Simulation summary

BAl₂P₂As (Imm2, orthorhombic) by PET-MAD-S 1.6 (machine-learned potential) => B_0 92 GPa
GaS, sheet by PW91 => reciprocal of the direction-averaged inverse hole effective mass 3.114 m_0